First-principles data

Q: What does DFT-r2SCAN give for neutral O at an interstitial site in Zn5Au7La (C2, no. 5) (simulation box of 26 atoms)?
A: The largest shift of a host atom is 0.791 Å.